r²SCAN run on SrZn(SeO3)2 (P21/c), Sr and Zn on each other's sites, charge: 0 finished: E_f (close antisite pair) = 2.12 eV